First-principles data

C8H10CdK2N2 (space group C2/c) / r²SCAN+rVV10 shifted to the HSE06 gap / long-wavelength refractive index: 1.62 / ε∞: 2.63 / n(589 nm): 1.65 / optical birefringence (λ → ∞): 0.056 / Δn(589 nm): 0.061 / Abbe number: 36
copper(I) tetrafluoroborate (space group P2_1/c) / r²SCAN shifted to the HSE06 gap / 589 nm index of refraction with vibration direction approximately normal to (100): 1.46 / refractive index nb at 589 nm: 1.47 / n (λ = 589 nm, E at 7° to c): 1.64
GaZnAu2La (space group I-4m2) / r2SCAN meta-GGA / bulk elastic modulus: 98 GPa
Zr5CuBi3 (space group P63/mcm) / r2SCAN meta-GGA / Zr-4d N(EF) per eV per Zr atom: 0.73 / Cu-3d N(EF) per eV per Cu atom: 0.13 / Bi-6s N(EF) per eV per Bi atom: 0.010 / Bi-6p N(EF) per eV per Bi atom: 0.069